Calculated properties

gas-phase dissociative ionization e⁻ + AlMe(OMe)2 → Al(OMe)2 + CH3⁺ + 2 e⁻ by B2GP-PLYP-D3(BJ)//ωB97X-D3(BJ) (remark: not checked against measurements) -> E_th (thermochemical, 0 K) 13.29 eV
interstitial O in amorphous In-Ga-Zn oxide (In:Ga:Zn = 1:1:2), at a site where it rests at charge 0 as a peroxide ion, with O bonded to Ga at 1.94 Å, Zn at 1.98 Å, Zn at 2.24 Å, and O bonded to Zn at 2.09 Å, Zn at 2.22 Å by DFT-r2SCAN (remark: a learned potential made the glass; not checked against measurements, and a related check on crystals missed; one site in one model) -> (2−/0) charge transition level above the VBM 0.42 eV
bare Mo(110) slab, reaction WF6 → WF5* + F*, in-plane cell area 1.12 nm² by rev-vdW-DF2//r²SCAN+rVV10 (remark: not checked against measurements) -> energy of the adsorbed products relative to the separated reactants -2.49 eV
two-atom system of uncharged F and Ar in free space, lowest electronic state found, relative to the separated-atom limit by scalar-relativistic MP2 (remark: not checked against measurements) -> interatomic potential at 2.4 Å 0.105 eV
a-GaZnO (Ga:Zn = 1:1), O atom (bonded to 2 Ga and 1 Zn; 3.60 Å from the defect) at interstitial H (charge +1; as a hydroxyl; nearest metals Ga at 2.4 Å, Ga at 2.4 Å, Ga at 2.9 Å, Ga at 3.1 Å and Ga at 3.7 Å) by DFT-r2SCAN (remark: such values missed their lab check; a learned potential made the glass) -> electric quadrupole coupling constant C_Q of the O-17 nucleus 6.60 MHz, EFG tensor asymmetry 0.40
two-atom system of uncharged Al and Sb in free space, aluminum projectile, antimony target at rest, energies in the laboratory system, classical scattering by the repulsive branch of the lowest state identified by scalar-relativistic r²SCAN (remark: not checked against measurements; the basis may hold a barely bound electron too tightly) -> cross-section for nuclear stopping at an energy of 3665 eV 615 eV Å²
amorphous In-Zn oxide (In:Zn = 1:1), 36 Zn atoms, defect-free, quenched sample 2 by DFT-r2SCAN (remark: such values missed their lab check; a learned potential made the glass) -> avg. ⁶⁷Zn QCC magnitude (C_Q, all sites) 19.9 MHz, ⟨abs(C_Q)⟩ of ⁶⁷Zn over the 30 sites with 4 Zn–O bonds each 20.5 MHz, ⟨abs(C_Q)⟩ of ⁶⁷Zn over the 6 sites with 5 Zn–O bonds each 17.2 MHz
methyl-terminated amorphous SiO2 with residual OH (2.8 Si-CH3 and 1.4 OH per nm²), a model of SiOCH, reaction O-H* + Ta(NMe2)5 → O-Ta(NMe2)4* + HNMe2 (Ta(NMe2)5 = pentakis(dimethylamido)tantalum) at a full inhibitor layer of bis(dimethylamino)dimethylsilane (bound by SiMe2(NMe2)2 + H* → SiC4H12N* + C2H7N; 0.7 per nm²), lateral cell area 1.45 nm², under 10 Pa of gas by transition-state theory on HSE06-D3(BJ)//r²SCAN+rVV10 (remark: not checked against measurements; from a constrained structure, not a true saddle; one patch of a glass that a learned potential made; the slab may have a lower form; with estimated vibrations) -> log10 of the site-normalised net rate (s⁻¹) at 150 °C, parallel reactions not considered -6.2, log10 of the site-normalised net rate (s⁻¹) at 250 °C, parallel reactions not considered -5.4, log10 of the site-normalised net rate (s⁻¹) at 350 °C, parallel reactions not considered -4.8
cubic silicon in Fd-3m, Co_i at the 30° Shockley partial, Burgers vector 1/6⟨112⟩, line along ⟨110⟩, glide plane (111), core structure: glide set, with its core atoms paired along the line, one defect per 15.4 Å of line by dielectric-dependent r²SCAN hybrid on r²SCAN geometries (remark: the same calculation in r2SCAN missed its lab check; for the charge and state that HSE06 prefers) -> dislocation binding energy of the defect with charge +1, positive if attractive 0.12 eV
O3 on am-Al2O3 with a surface OH concentration of 7.2×10¹⁴ cm⁻², 0.90 intact molecules per nm² by r²SCAN+rVV10 (remark: one small patch, and a learned potential made the glass; the surface is metastable, as it has a lower form) -> shortest O-H···O hydrogen bond length, from surface H to acceptor O 2.01 angstrom, largest adsorption-induced change in O-O bond length 0.010 angstrom
the reaction Ir(acac)(CO)2(g) + 6 HCOOH(g) → Ir(s) + 13 CO(g) + 13/2 H2(g) + 3 H2O(g), acac: acetylacetonate by rev-vdW-DF2 (remark: this method missed its lab check, putting depositions too far uphill) -> electronic energy of reaction 14.23 eV, thermodynamic driving force as ΔG of reaction at 200 °C, each gas at 1 bar 1.65 eV, thermodynamic driving force as ΔG of reaction at 300 °C, each gas at 1 bar -0.53 eV, thermodynamic driving force as ΔG of reaction at 400 °C, each gas at 1 bar -2.72 eV
a free-standing (111) film of 2 cation layers cut from polar orthorhombic (Pca21) ZrO2, polar axis c, with 1 × (OH⁻ added on the positive face and H⁺ added on the negative face) per 46 Å² cell by r²SCAN+rVV10 (remark: the same calculation in HSE06 missed its lab check; sensitive to the arrangement of H; the k-mesh can miss a band edge) -> ionization energy from the bulk VBM at the positive polar surface 6.88 eV, bulk-based ionization potential (IP) of the negative polar face 6.56 eV
hexagonal palladium silicide in P-62m, O at an interstitial site (O_{i}), additional low-lying site, O in 2-fold Si coordination, offset by 1.75 Å from the nearest unrelaxed Si position by DFT-r2SCAN -> O Bader charge -1.58 e, QTAIM atomic basin volume of O 10.8 Å^3
clean (110) surface of NiAl, surface Ni atom (bonded to 6 Al and 4 Ni, and to 2 C of the adsorbate; 0.1 Å above the adsorbate-free surface's top heavy atom; one of 2 alike) beside intact adsorbed CpH, coverage = 1.08/nm2 by r²SCAN on r²SCAN+rVV10 geometries -> Ni Bader charge (ground state) -1.11 e, Bader charge on Ni in the core-hole state, including the charge of the hole -0.47 e
Gd,Si-codoped polar orthorhombic (Pca2_1) HfO2 with Gd on 12.5% and Si on 6.25% of the cation sites and compensating vacancies on 3.12% of the O sites, relaxed lattice parameters and positions (zero stress), one Hf26Gd4Si2O62 SQS, no configurational averaging by r²SCAN+rVV10 (remark: the polar phase is strongly distorted) -> mean q_B(Gd) 2.22 e, mean q_B(Hf) 2.72 e, mean q_B(Si) 3.30 e, mean q_B(O) -1.39 e
the gas-phase dissociative electron attachment e⁻ + BCl3(NCMe) → BCl2(NCMe)⁻ + Cl, NCMe: acetonitrile by PBE0-D3(BJ)//ωB97X-D3(BJ) (remark: not checked against measurements) -> E_th (thermochemical, 0 K) 2.06 eV
bare Ge(001)-2×1 surface, reaction Bi (adatom) + Ge (top layer) → Bi (top layer) + Ge (adatom) (an adatom's exchange into the top layer), in-plane supercell area 2.56 nm² by r²SCAN+rVV10 (remark: not checked against measurements) -> energy change of the reaction 0.00 eV
gaseous c-C3H6⁺, doublet, cation of: cyclopropane by ωB97X-D3(BJ) -> ZPVE 2.133 eV
cubic aluminum in Fm-3m, cleavage along a (111) plane doped with Si at Al sites, Si areal density 3.63 nm⁻², i.e. 1 per 4 in-plane primitive cells, uncharged cell, interlayer spacing 2.30 Å at the cut by r²SCAN+rVV10 on r²SCAN geometries (remark: not checked against measurements) -> W_sep(with Si) − W_sep(pure) per Si atom for rigid cleavage -0.12 eV, ideal cleavage strength (rigid separation, estimated at the opening where the r2SCAN stress peaks) 13.5 GPa, relative shift of the maximum traction from the pure-crystal value, estimated at the opening of maximum traction in r2SCAN -3.6 %
gas-phase reaction AlMe2(OSiMe3) → AlMe2 + OSiMe3 by PBE0-D3(BJ) -> R(Al-O_LG) in the reactant, LG = leaving group 1.691 angstrom, Wiberg-Mayer bond order to the leaving group (total) 0.80, relaxed stretching force constant of the bond being broken 412 N/m, QTAIM charge of the leaving ligand in the reactant -0.86 e, unrelaxed electronic dissociation energy 561 kJ mol⁻¹
dissociation of an isolated AlHFCl molecule into AlHCl and F⁻ upon capture of a free electron by B2GP-PLYP-D3(BJ)//ωB97X-D3(BJ) (remark: not checked against measurements) -> E_th (thermochemical, 0 K) 3.33 eV
monoclinic IGZO in P2/m, Zn-on-Ga antisite adjacent to a W substitutional on In (ZnGa–WIn), Ga and Zn ordered in rows, charge +2, on the In site with 6 O at 2.15 to 2.21 Å, atom: Zn with 5 O at 1.96 to 2.18 Å, part of the defect by HSE06 ΔSCF on r²SCAN geometries (remark: such values missed their lab check, which had only other elements) -> E_B(Zn 2p) − E_B(Zn 2p, perfect crystal) 0.32 eV
hexagonal gallium(III) nitride in P63mc, wurtzite-type, sheared along [11-2-3] on (11-22) with the remaining stresses relaxed to zero by HSE06 on r²SCAN geometries (remark: on a coarse k-mesh that may miss the band edges) -> band gap at the r2SCAN maximum stress 2.66 eV
bare AlN(10-10), band of the umbrella of CH3 bonded to Al and Si (mixed with the umbrella of CH3 bonded to Si; one mode per cell) at the reacting site after the step SiMe3(NMe2) → SiMe3* + NMe2*, 0.9 nm² per periodic cell by r²SCAN+rVV10 (remark: the product may have lower forms) -> harmonic frequency 1280 cm^-1
β-Si3N4(0001) with mixed OH/NH termination (6.0 and 6.0 groups per nm², respectively), tricarbonyl(trimethylenemethane)ruthenium adsorbed on a full inhibitor layer of (dimethylamino)trimethylsilane (bound by SiMe3(NMe2) + H* → SiC3H9* + C2H7N; 2.0 per nm²), in-plane cell area 1.50 nm² by ωB97M-V//r²SCAN+rVV10 (remark: not checked against measurements; the slab has a lower form) -> molecular E_ads, negative for exothermic adsorption -0.48 eV
ring C–H scission of adsorbed ethylcyclopentadiene to adsorbed EtCp and H on the (0001) face of Ru, EtCpH: 1-ethylcyclopentadiene by rev-vdW-DF2 -> breaking C-H bond distance at the TS 1.46 angstrom, absolute value of the transition-state imaginary frequency, frozen slab 888 cm^-1, q_Bader(ads) at the TS -0.35 e, change in forward activation energy on including zero-point energy -0.11 eV
a-HfO2 with an OH site density of 6.7 sites/nm², reaction [C2H3O2]* + HfCp2Cl2 → Cl* + [C2H3O2]Hf(C5H5)2Cl* (HfCp2Cl2 = dichlorobis(cyclopentadienyl)hafnium) at a full inhibitor layer of acetic acid (bound by AcOH + OH* → C2H3O2* + H2O; 6.7 per nm²), less one molecule per cell,, lateral cell area 1.19 nm², under 10 Pa of gas by transition-state theory on HSE06-D3(BJ)//r²SCAN+rVV10 (remark: not checked against measurements; an unconfirmed saddle; one patch of a glass that a learned potential made; the product can fall back, so it assumes a further step that takes 1 s; with estimated vibrations) -> log10 of the site-normalised net rate (s⁻¹) at 150 °C, parallel reactions not considered -16.7, log10 of the site-normalised net rate (s⁻¹) at 250 °C, parallel reactions not considered -16.1, log10 of the site-normalised net rate (s⁻¹) at 350 °C, parallel reactions not considered -15.7
4H-silicon carbide in P63mc, H at an interstitial site adjacent to a C-on-Si antisite (H_{i}–C_{Si}), 4H polytype, charge 0, Cs symmetry, local vibrational mode: the 3rd highest of 5, a bend or wag of H across its bond to C by DFT-r2SCAN -> mode kinetic energy fraction on the defect H 0.59, fraction of the mode's kinetic energy on a C atom 1.10 Å from the defect's H atom 0.28, mode kinetic energy fraction on the defect C 0.03, polar angle θ of the displacement relative to c (defect H) 81 deg
decomposition of surface-bound CHCCHC to 2 surface-bound CHC fragments on the Cu(111) facet by harmonic transition-state theory on optB88-vdW//rev-vdW-DF2 (remark: the same calculation in rev-vdW-DF2 missed its lab check on barriers) -> log10 k_f(200 °C) in s⁻¹ 4.1, log10 k_f(300 °C) in s⁻¹ 5.9, log10 k_f(400 °C) in s⁻¹ 7.1, 300 °C reverse rate constant per site at unit coverages, log10(k/s⁻¹) 6.8
reaction 3 [AlH(CH3)2]2(g) + 1/2 [ScI3]2(g) → Al3Sc(s) + 3 AlI(g) + 3 H2(g) + 12 CH3(g) by ωB97M(2) with measured sublimation enthalpies and rev-vdW-DF2's formation energy of the solid (remark: the same calculation in ωB97M-V missed its lab check) -> Δ_rH(298 K) 27.53 eV
gas-phase ligand-exchange reaction Ga(CH3)3 + Si2H6 → GaH(CH3)2 + CH3SiH2SiH3 by ωB97M-V//ωB97X-D3(BJ) -> transmission coefficient κ (Eckart tunneling, highest TS, 100 °C) 1.1, transmission coefficient κ (Eckart tunneling, highest TS, 200 °C) 1.1, transmission coefficient κ (Eckart tunneling, highest TS, 300 °C) 1, transmission coefficient κ (Eckart tunneling, highest TS, 400 °C) 1
dissociative electron ionisation of an isolated NbS2 molecule giving neutral NbS, S⁺ and 2 outgoing electrons by CCSD(T)//ωB97X-D3(BJ) (remark: not checked against measurements; a large triples correction) -> E_th (thermochemical, 0 K) 15.32 eV